First-principles data

Crystal & Space group & Method & Result \\
\hline
TiTaNbAl5 & P4/mmm & DFT-HSE06 & elastic constant C33 246.0 GPa; elastic constant C44 102.1 GPa; Voigt-Reuss-Hill Poisson ratio ν_VRH 0.240 \\
Pd2AuZn3 & P4/mmm & DFT-PBEsol & elastic constant C33 156.8 GPa; elastic constant C44 72.37 GPa; Voigt-Reuss-Hill Poisson ratio ν_VRH 0.402; polycrystalline longitudinal sound velocity 4.126 km/s; transverse sound velocity vt of the polycrystalline aggregate 1.672 km/s; θD from the mean sound velocity 232.4 K \\